[HSE06-D3(BJ)//r²SCAN+rVV10] surface-hydroxylated α-Al₂O₃(0001) with 15.3 OH_br per nm², etch step *Al + *OH + HF(g) + HF(g) → *Al-F + HF(g) + H2O(g) (HF turning OH into H2O, with a second HF as the proton's relay), 1.37 nm² surface cell (remark: not checked against measurements; a better way to the gas may need less; a surface atom is also pulled from its site): desorption energy of both gaseous products = 2.08 eV